{"formula": "ordered Sc₀.₁₂₅Al₀.₈₇₅N", "sg": "Cm, no. 8", "case": "Mn_Sc, ordered alloy", "xc": "r2SCAN meta-GGA", "Bader charge of the Mn atom in charge state +2 [e]": 1.69, "Bader charge of the Mn atom in charge state +1 [e]": 1.63, "Bader charge of the Mn atom in charge state 0 [e]": 1.50, "Bader charge of the Mn atom in charge state -1 [e]": 1.27}